[r2SCAN ΔSCF] m-phase HfO2(001) contacted on both sides by TaN(001), Ta atom (bonded to 2 O at 2.07 to 2.11 Å, 4 N at 2.12 to 2.52 Å and 1 Ta at 2.78 Å; bonded to the added O; in the electrode's outer plane) at O on N's site (in the electrode's outer plane) in a stack (remark: atoms' shifts narrowly missed their lab check; one small model of the interface; the stack has a lower, rebuilt form): Fermi-referenced Ta 4f binding energy of the solid minus the vacuum-referenced value for TaF5 gas = -11.33 eV, Ta 4f core-level shift relative to the mean binding energy inside the defect-free electrode = 0.62 eV